Formula	System	Functional	Remark	E_a(from adsorbed state, 250 °C) in the Arrhenius rate law [eV]	Base-10 logarithm of the unimolecular rate constant from the adsorbed state in s⁻¹ at 250 °C	log10 of the reverse rate constant in s⁻¹ at 250 °C	log10 of the reactive sticking coefficient at 250 °C
amorphous SiO2 with 4.1 OH/nm²	reaction [C2H2N3]* + Mo(CO)6 → [C2H2N3]Mo(CO)5* + CO at a full inhibitor layer of 1,2,4-triazole (bound by triazole + OH* → C2H2N3* + H2O; 3.4 per nm²), less one molecule per cell,, 1.45 nm² cell, gas at 10 Pa	transition-state theory on rev-vdW-DF2//r2SCAN+rVV10	not checked against measurements; from a constrained structure, not a true saddle; one patch of a glass that a learned potential made; the slab has a lower form; with estimated vibrations	1.31	-0.5	4.4	-12.6